Computed values

## Sc₃AlN₄ (C2/m), (010) slab, slab thickness = 4.6 Å
PET-MAD-S 1.6 (machine-learned potential) results
surface energy: 3.19 J/m²

## GaAlN2 (P3m1), (11-20) surface, 7.9 Å film
HSE06@PBE results
calculated smallest direct gap: 3.439 eV

## PbSnSTe (R3m), neutral Te antisite on the Sn site (TeSn), 28-atom supercell, referenced to the pure elements
WC results
remark: doubtful: it includes the strain energy of another functional's geometry
defect formation energy: 1.73 eV

## Co2GeSi (P21), (100) surface, 13.6 Å film
PW91 results
calculated band gap: 0.00 eV